Computed values

Re₂MoO₉ (space group P4/mmm, tetragonal)
functional: LDA
volume per atom: 13 Å³ per atom